Calculated properties

gaseous CH2Cl2, name: dichloromethane / binary-encounter-Bethe (BEB) theory on G0W0 levels//ωB97X-D3(BJ) (remark: not checked against measurements) / total electron-impact ionization cross section at 100 eV 9.13 Å² / total electron-impact ionization cross section at 200 eV 7.07 Å² / total electron-impact ionization cross section at 500 eV 4.06 Å² / total electron-impact ionization cross section at 1000 eV 2.43 Å²
In-Ga-O in the amorphous phase (In:Ga at. ratio 2:1), H atom (of a hydroxyl; nearest O at 0.989 and 1.67 Å; its O has In at 2.22 Å (which has 6 O), In at 2.24 Å (5 O), In at 2.41 Å (4 O)) at interstitial H (charge -1; as a hydroxyl; nearest metals Ga at 2.4 Å, In at 2.5 Å, In at 2.6 Å, In at 2.6 Å and In at 2.9 Å) / LAK on r²SCAN geometries (remark: such values missed their lab check, which had only other elements; a learned potential made the glass; it may ionize in a larger cell; metals trap two of the electrons, and in HSE06 such forms are almost never as stable as charge +1) / ²H quadrupolar coupling constant (C_Q) 0.214 MHz / ηQ 0.03
gas-phase reaction Ti(OH)Cl3 + H2O → Ti(OH)2Cl2 + HCl / ωB97X-D3(BJ) / r(Ti–Cl) of the reacting bond in the first reactant 2.17 Å / Ti–Cl Mayer bond order in the first reactant (reacting bond) 1.14 / Hirshfeld partial charge on the Ti atom of the first reactant 0.50 e / separation between the H and O atoms of the second reactant's reacting bond 0.96 Å / MBO(H–O) for the reacting bond in the second reactant 1.00
Si dangling bond (backed by three O) with added NH2 near the interface of SiO2 on Si0.75Ge0.25(110) strained to Si, a-SiO2 side of interface 2, d = 4.3 Å / DFT (r2SCAN) (remark: one site in one model; the site was built around H, so may be tight; a lower structure may be missing; not checked against measurements) / binding energy with respect to a gas-phase NH2 radical, positive when bound, with charge q = 0 before and after 4.95 eV / Eb(NH2) relative to the isolated NH2 radical, Eb > 0 if bound, EF = EV of Si0.75Ge0.25 4.66 eV / binding energy (positive if bound) relative to a free NH2 radical, Fermi level at mid-gap of Si0.75Ge0.25 4.93 eV / NH2 dissociation energy to the free NH2 radical, Fermi level at the conduction-band edge of Si0.75Ge0.25 4.95 eV
(2×1) Ge(100) with one hydrogen atom chemisorbed on each atom of the surface dimers, etch step (*Ge)2(*GeH)Ge(OH) + HF(g) → (*Ge)(*GeH)GeF(OH) + *GeH (HF breaking the Ge-Ge back bond), cell area 1.28 nm² / rev-vdW-DF2//r²SCAN+rVV10 (remark: r2SCAN+rVV10 missed its lab check on barriers) / E_act (adsorbed reactants → TS) 1.73 eV / relative TS energy (separated reactants = 0) 1.09 eV / Ea (reverse) 0.99 eV
polar orthorhombic Hf0.5Zr0.5O2 (Pca2₁) with C on 3.12% of anion sites, charge-compensated by vacancies on 3.12% of O sites, zero stress, one Hf16Zr16C2O60 special quasirandom structure (SQS) / DFT (r2SCAN) (remark: not checked against measurements) / BH 214 GPa / shear modulus (Voigt–Reuss–Hill average) 100 GPa
Cu6Sn5 (space group C2/c), η′-phase structure, axes b < c < a, β = 98°, in shear on (100) along [010], other stresses relaxed / DFT (r2SCAN) / bond distance r_Cu–Sn (bond with the largest elongation, shear strain 17.5%) 3.155 Å / bond distance r_Cu–Sn (bond with the largest elongation, shear strain 19%) 3.239 Å / bond distance r_Cu–Sn (bond with the largest elongation, shear strain 21%) 3.333 Å / bond distance r_Cu–Sn (bond with the largest elongation, shear strain 24.5%) 3.465 Å
substitutional Sn on an Ga site near the amorphous Al2O3/amorphous InGaZnO4 interface, 0.4 Å into the amorphous InGaZnO4 from interface 2, at a site bonded to 5 O, Fermi level at the VBM of amorphous InGaZnO4, against grey Sn and α-Ga / HISS (remark: one site in one model; a hybrid's energy for a metal is a doubtful reference; not checked against measurements) / E_form(q = +1) -2.24 eV